1. CuLi₂NiO₄ in P2/m, monoclinic, Co_Ni center, 1 in 4: BLYP (remark: doubtful: it includes the strain energy of another functional's geometry) substitution energy -0.6 eV
2. beryllium diphosphide (BeP₂) in C2/c, monoclinic, Te_P center (site 1 of 5), 1 in 16: vdW-DF2 (remark: doubtful: it includes the strain energy of another functional's geometry) substitution energy 2.2 eV
3. indium(II) sulfide (InS) in Pnnm, orthorhombic, I_S center, 1 in 16: GGA-PBEsol (remark: doubtful: it relaxed to a cell whose proportions differ from the given one's by over 8%) substitution energy 0.8 eV
4. Al₂Ga₂Rh₃ in R-3m, rhombohedral, Zn_Al center, 1 in 8: r²SCAN substitution energy 1.1 eV
5. α-SnS in Pnma, Ir substituting for Sn, 1 in 16: r²SCAN substitution energy 2.4 eV
6. Pt₃Ti₄ in R-3, rhombohedral, Hf_Ti center (site 2 of 3), 1 in 16: HSE substitution energy 0.3 eV
7. CuBiO2 in Immm, H substituting for O, 1 in 16: GGA-PBEsol substitution energy 3.1 eV
8. HfZrIr6 in P4/mmm, Ti substituting for Zr, 1 in 4: r²SCAN substitution energy 0.2 eV
9. ZrPdAs in P31m, Nb substituting for Zr, 1 in 9: r2SCAN+SOC (remark: doubtful: it includes the strain energy of another functional's geometry) substitution energy 1.5 eV
10. auricupride (AuCu₃), W_Cu center, 1 in 24: HSE substitution energy 3.0 eV
11. CV2 in P-3m1, Cd substituting for V, 1 in 18: mBEEF (remark: doubtful: it includes the strain energy of another functional's geometry) substitution energy 3.9 eV
12. tetragonal AISe, Nb_In center, 1 in 8: HSE (remark: doubtful: it includes the strain energy of another functional's geometry) substitution energy 0.8 eV
13. CuO₃Y in Pbcm, orthorhombic, N_O center (next to 2 Cu), 1 in 24: MACE-MPA-0+D3(BJ) (machine-learned potential) substitution energy 4.0 eV
14. Cu₂GeHgS₂Se₂ in C2, monoclinic, Bi_Se center, 1 in 8: optB88-vdW (remark: doubtful: it includes the strain energy of another functional's geometry) substitution energy 1.3 eV
15. Cu₄LaSc in Cmmm, orthorhombic, Ni_Cu center, 1 in 16: GGA-PBEsol substitution energy -0.2 eV
16. perovskite GaO₃Y in Pnma, orthorhombic, C_O center (4-fold site), 1 in 24: r²SCAN substitution energy 8.6 eV
17. CaLiSb in Pnma, orthorhombic, Cd_Li center, 1 in 8: GGA-PBEsol substitution energy 1.4 eV
18. Mg₂RhSr in R3m, rhombohedral, Zn_Mg center (site 1 of 2), 1 in 16: optPBE-vdW substitution energy -0.4 eV
19. B₄GaP₅ in R3m, rhombohedral, Sn_Ga center, 1 in 4: r2SCAN+SOC (remark: doubtful: it includes the strain energy of another functional's geometry) substitution energy 2.8 eV
20. AlGaO₃ in Cm, monoclinic, Cl_O center (site 1 of 9), 1 in 27: r²SCAN substitution energy 8.6 eV
21. GaHf₄N₂Zn in P-6m2, hexagonal, Hg_Zn center, 1 in 4: r²SCAN substitution energy -0.1 eV
22. KBa3Ru2O9 in P-3m1, P substituting for O (5-fold site), 1 in 18: r²SCAN (remark: not the ground state) substitution energy 4.1 eV
23. VPt4SSe9 in P3m1, Sb substituting for Se (site 8 of 9), 1 in 27: rVV10 (remark: doubtful: the cells may differ in a second way, such as a distortion that only some of them made, so their differences needn't come from the stated change) substitution energy 0.5 eV
24. Cu2CdGeSe2Te2 in C2, Ga substituting for Ge, 1 in 4: GGA-PBEsol substitution energy -0.7 eV